DFT results

compound, space group, system, functional, result
LaYCO, R3m, -, MACE-MPA-0 (machine-learned potential), volume 17.2 Å³/atom
InCrBr3, No. 14, -0.5% isotropic strain within the (001) plane, r2SCAN+rVV10, theoretical band gap 0.75 eV
MnSe2O6, No. 14, -, PBE+U, formation energy -1.43 eV/atom
Mg2Zn3O5, No. 44, -, r2SCAN, hole mass (harmonic mean over directions) 1.241 m_e
GaAlN2, No. 26, uniaxial strain ε = -1% along [010], PBE, "hole mass (harmonic mean over directions) 0.598 m_e; energy relative to the unstrained cell 1.033 meV/atom; uniaxial stress, positive in tension -2.950 GPa"
Cd2HgS3, No. 156, +1% isotropic strain within the (0001) plane, PBE, "hole mass (harmonic mean over directions) 0.137 m_e; energy relative to the unstrained cell 1.250 meV/atom; mean in-plane stress, positive in tension 0.902 GPa"
Sc3InO6, No. 146, -, RPBE, formation energy -2.90 eV/atom
LiScS2, No. 187, -, MACE-MPA-0 (machine-learned potential), lowest optical phonon at the zone centre (negative if imaginary) 93.96 cm⁻¹
MoCu3, P-6m2, -, PBEsol, volume 12.6 Å³/atom
ScGe2SbSe5, No. 156, -, rev-vdW-DF2, hole mass (harmonic mean over directions) 0.809 m_e
KScTi2O6, No. 123, -, MACE-MPA-0 (machine-learned potential), volume 11.6 Å³/atom
ScTaO4, No. 115, -, GW (G0W0@PBE), theoretical smallest direct gap 4.283 eV